Simulation summary

Calculations on AgAlS2 (space group P3m1) (-1% biaxial strain in the (10-10) plane) with hybrid DFT (HSE06) (remark: without LO-TO splitting) yield a top zone-centre optical mode of 453 cm^-1. Calculations on RuAl2 (space group Fm-3m, No. 225) with r2SCAN+rVV10 yield a volume per atom of 16 Å3/atom. Calculations on Al2Tl2TeSe3 (space group P3m1, No. 156) with MACE-MPA-0 (machine-learned potential) yield a volume per atom of 26 Å3/atom. With DFT (PBEsol), we obtain for InGaN2 (space group R-3m, No. 166) (at 3 GPa) a volume per atom of 11 Å3/atom.